Computed values

rev-vdW-DF2 gives a single Mo adatom on Mo(110) with O preadsorbed at 10.7 × 10¹⁴ atoms/cm² (slab area 1.12 × 10⁻¹⁴ cm² per cell) (remark: the layer has a lower arrangement that the search missed) a shortest bond between an Mo atom of the adsorbate and an Mo atom of the surface of 2.33 Å.